HSE03 gives the (110) surface of TiTaMo2 (Cmcm) (10.3 Å film) an average DOS within approximately ±0.2 eV of the Fermi level of 0.984 states/eV per atom.